[r²SCAN] Hf₃B₃C (space group Cmcm), (131) facet: surface energy γ = 2.5 J/m²
[r²SCAN] Hf₅N₄ (space group I4/m), (130) facet: surface energy γ = 1.8 J/m²